First-principles data

According to PBE+U, monoclinic Mn$_2$RuBa$_3$O$_9$ (Cm) has a total magnetic moment per atom of 0.13 μ_B/atom.
At the rev-vdW-DF2 level, CdSn3O4 (P4mm) shows a N(E) within ~0.2 eV of E$_F$ of 0.067 states/eV per atom.
According to DFT-PBE, rhombohedral Al$_2$BiScO$_6$ (R3) (under biaxial strain of +2% in the (0001) plane) has a lattice strain Δd/d$_0$ of the (0001) planes of -1.128 %.
At the HSE06@PBE level, orthorhombic ZnNaHBr$_2$ (Pmmm) shows a computed direct gap E$_g$,dir of 3.511 eV.
According to DFT (LDA), SiGe (P63/mmc) has a ΔH$_f$ of 0.35 eV atom⁻¹.
At the PET-OMat-S (machine-learned potential) level, TaNb (Pm-3m) (at 4 GPa) shows a V/N of 17.9 Å³/atom.
According to WC, a two-dimensional crystal of CrOCl has a total magnetic moment per atom of 1.00 μ_B/atom.
According to GFN1-xTB (tight binding), Ga7P4As3 (R3) (+1% biaxial strain in the (0001) plane) has a V/N of 23.4 Å³/atom.
According to DFT-PBE, tetragonal V$_2$SiC (P4/mmm) (remark: without LO-TO splitting) has a top zone-centre optical mode of 539 cm-1.
At the PET-OMat-S (machine-learned potential) level, Zr6MnTe2 (P-62m) (-1.5% biaxial strain in the (10-10) plane) shows a strain-induced change in total energy of 4.837 meV per atom and a mean in-plane stress σ$_∥$ (positive = tensile) of -2.441 GPa.
According to DFT-PBEsol, rhombohedral NbTaLi$_2$O$_6$ (R$\bar{3}$) (-1.5% strain applied along the [11$\bar{2}$0] axis) has a computed direct gap E$_g$,dir of 2.985 eV.
According to MACE-MPA-0 (machine-learned potential), Sr2TiSnO6 (Fm-3m) (on the lattice of Ba2TiSnO6) has a Hill shear modulus of 78.23 GPa, a Young's modulus (Voigt–Reuss–Hill average) of 192.5 GPa, an elastic constant C$_{11}$ of 218.2 GPa, an elastic constant C$_{12}$ of 69.24 GPa, an elastic constant C$_{44}$ of 80.82 GPa and a Poisson's ratio (Voigt–Reuss–Hill average) of 0.230.